formula  symmetry  system  method  remark  result
aqueous reaction of HF2⁻ and NH4⁺ with Si(OH)3-NH2 (a model cluster for Si3N4) that breaks the Si–N bond  -  associative mechanism, 3 additional explicit waters, preformed etchant complex at 1 mol/L  ωB97M-V/C-PCM//B3LYP-D4  this method missed its lab check; the change with temperature is unreliable; ωB97M-V's Si-N barriers are far below those from measured etch rates  base-10 logarithm of the per-bond Eyring rate in s⁻¹ at 80 °C and a pre-associated etchant concentration of 1 mol L⁻¹ 7.8
gaseous PdCl2(PMe3)2  -  -  ωB97M-V//PBE0-D3(BJ)  -  ground-state multiplicity 1
the gas-phase dissociative ionization e⁻ + SnCl3(NEt2) → SnCl3⁺ + NEt2 + 2 e⁻  -  -  ωB97M-V//ωB97X-D3(BJ)  not checked against measurements  thermodynamic threshold energy at 0 K 11.20 eV
SiH2OH adsorbed on the Ru(0001) surface  -  -  r²SCAN+rVV10//rev-vdW-DF2  the same calculation in rev-vdW-DF2 missed its lab check; a bond is so stretched that an adsorbate may be little more than its pieces; some starts fell apart, so it may be short-lived  ΔE_f (vs. H2O(g), SiH4(g), H2(g)) -3.70 eV
In_Mo defect in a free-standing 2H-MoSe2 monolayer  -  -  HSE06  a charge is only barely stable  favored charge state with the Fermi energy at the gap centre 0.00 e; stable charge state, max. 1 e; smallest stable q (signed) -2 e
initially bare Si0.5Ge0.5(100), with buckled dimers (p(2×2)), after adsorbing 13.1 Br per nm²  -  removal of one surface atom as GeBr3(g), 1.23 nm² cell  rev-vdW-DF2//r²SCAN+rVV10  not checked against measurements; a rebuilt layer, which a real surface needn't reach; an upper bound; one random arrangement of the alloy  removal energy at the easiest site found, with any ligands taken from the surface 1.93 eV
SiH2Cl2 adsorbed on the clean Ni(111) surface  -  coverage 1.20 per nm², reacted: split into SiHCl (on Ni), H (on Ni) and Cl (on Ni), 1 Si-H and 1 Si-Cl bonds opened  r²SCAN+rVV10 in VASP  this method missed its lab check  reactive adsorption energy E_ads vs. gas-phase adsorbate (more negative = stronger binding) -2.83 eV
chlorine substituting for oxygen in amorphous Ga2O3  -  at an O site with original Ga–O bond lengths of 1.90, 1.90 and 1.98 Å  HSE06  a learned potential made the glass; not checked against measurements; one site in one model  trap depth E_c − E_t (−/+) -0.23 eV
polar orthorhombic (Pca21) HfO2 with Ca on 3.12% of the cation sites and compensating vacancies on 1.56% of the O sites  -  (111) film at 0% biaxial strain, one quasi-random Hf31CaO63 cell, uniform polarization reversal with the polar and spacer layers swapping roles  r²SCAN+rVV10  another path to the same state is lower  cell volume per cation at the saddle point 34.72 Å³; calculated E_g (at the transition state) 4.26 eV
TiN  Fm-3m  H migration by the interstitial mechanism, no tunneling  RPBE + harmonic transition-state theory on rescaled r²SCAN geometries and vibrations  not checked against measurements  log10 diffusivity (m²/s, T = 100 °C) -10.5; log10 diffusivity (m²/s, T = 400 °C) -8.7; log10 diffusivity (m²/s, T = 800 °C) -8.0; apparent activation energy of the diffusion coefficient at 400 °C 0.28 eV; log10 D_0 (D_0 in m²/s, T = 400 °C) -6.6
the reaction Rh(CH2CHCH2)(CO)2(g) → Rh(s) + 1/2 CH3CHCH2(g) + 1/2 CH2CCH2(g) + 2 CO(g)  -  -  CCSD(T) with measured sublimation enthalpies  -  ΔH(298 K) of reaction 0.83 eV
Ti adatom defect in free-standing monolayer InSe  -  -  r²SCAN+rVV10  not checked against measurements  binding energy of the free neutral atom to the sheet (positive if bound) 3.03 eV